Simulation summary

crystal	symmetry	functional	calculated lowest direct band-gap energy E_dir [eV]
orthorhombic RbAu2PSe4	No. 23	MVS	1.647
rhombohedral Ga4Al3P2As5	No. 160	r2SCAN meta-GGA	1.342